Task: estimate the r2SCAN result for TlGaO3 [P6_3/mmc].
Answer: theoretical density 8.72 g/cm3, energy above the convex hull of competing phases 30 meV per atom and E_coh 4.09 eV atom⁻¹

Q: What does r2SCAN give for Tl4GeO4 [I-4]?
A: The theoretical density is 7.85 g/cm3, the energy above the convex hull of competing phases is 45 meV per atom and the E_coh is 3.71 eV atom⁻¹.

Task: estimate the r2SCAN+rVV10 result for RbSrAu2Sb2 [P-3m1].
Answer: theoretical density 7.26 g/cm3, E_coh 3.40 eV atom⁻¹ and DOS at EF 0.209 per eV per atom

Task: estimate the r2SCAN result for bismuth orthoniobate [I-4m2].
Answer: theoretical density 6.43 g/cm3 and E_coh 5.48 eV atom⁻¹
Experiment gives BiNbO4 (phase not stated) a density of 7.297 g/cm³ (from XRD lattice parameters).

Task: estimate the r2SCAN result for Y4Se3S3 [R32].
Answer: theoretical density 4.22 g/cm3, energy above the convex hull of competing phases 34 meV per atom and E_coh 5.56 eV atom⁻¹

Q: What does r2SCAN give for sodium hexafluoroarsenate(V) [Cm]?
A: The theoretical density is 2.81 g/cm3.

Q: What does r2SCAN+rVV10 give for W3NiB3 [Cmcm]?
A: The theoretical density is 14.93 g/cm3, the energy above the convex hull of competing phases is -8 meV per atom, the E_coh is 7.45 eV atom⁻¹ and the DOS at EF is 0.28 per eV per atom.

Task: estimate the r2SCAN result for BiAl2S4 [P4/nnc].
Answer: theoretical density 3.75 g/cm3, energy above the convex hull of competing phases -44 meV per atom and E_coh 4.07 eV atom⁻¹

Task: estimate the r2SCAN+rVV10 result for Ca2ReO5(CN) [Pm].
Answer: theoretical density 3.88 g/cm3 and E_coh 5.83 eV atom⁻¹

Task: estimate the r2SCAN result for InGaO3 [R-3].
Answer: theoretical density 6.94 g/cm3 and E_coh 4.68 eV atom⁻¹

Q: What does r2SCAN give for HfTaSb [I4/mmm]?
A: The theoretical density is 12.84 g/cm3, the energy above the convex hull of competing phases is 10 meV per atom, the E_coh is 6.03 eV atom⁻¹ and the DOS at EF is 0.40 per eV per atom.

Q: What does PBEsol give for Li2CuSi2 [I4_1/amd]?
A: The theoretical density is 3.27 g/cm3 and the DOS at EF is 0.22 per eV per atom.